Calculated properties

Within HSE06+D3(BJ), In4Se3S (space group Cm) is found to have a calculated E_gap of 1.27 eV.